When the reaction MoCp(CO)2(NO)* → MoCp(CO)(NO)* + CO* on Mo(321) precovered with 10.8 H per nm² (in-plane cell area 1.67 nm²) is calculated with harmonic transition-state theory on RPBE//rev-vdW-DF2 (remark: may be too fast, as any rise to the separated fragments isn't counted), the log10 of the probability of reaction per impinging gas molecule at 300 °C, provided the layer does not block it is -0.1.